Calculated properties

crystal & case & theory & remark & result \\
\hline
Si(100)-(2×1), with one F on each dimer atom & etch step (*O)(*Si)(*SiF)SiF + HF(g) → (*O)(*SiF)SiF2 + *SiH (HF breaking the Si-Si back bond; O inserted in one of its back bonds), 1.18 nm² cell & r2SCAN+rVV10 & - & r(Si–F) (newly formed bond, product) 1.58 Å; r(Si–H) (newly formed bond, product) 1.47 Å \\
α-cristobalite SiO₂(101) with 4.9 single Si-OH groups per nm² & etch step (*O)3Si(OH) + HF(g) + H2O(g) → (*O)3SiF + H2O(g) + H2O(g) (HF replacing OH, with H2O as the proton's relay), surface area of 1.63 nm² per cell & r2SCAN+rVV10 & - & length of the Si–F bond formed in the reaction, in the product geometry 1.57 Å \\
H-terminated Si₀.₅Ge₀.₅(100)-(2×1) with one H per dimer atom & etch step (*Ge)(*GeH)(*Si)SiF + HF(g) + H2O(g) → (*Ge)(*GeH)SiF2 + *SiH + H2O(g) (HF breaking the Si-Si back bond, with H2O as the proton's relay), reacting Si initially bonded to F (1.61 Å), Si (2.36 Å), Ge (2.40 Å) and Ge (2.46 Å), breaking the 2.36 Å bond, cell area 1.22 nm² & r2SCAN+rVV10 & one random arrangement of the alloy & r(Si–F) (newly formed bond, product) 1.60 Å; r(Si–H) (newly formed bond, product) 1.49 Å \\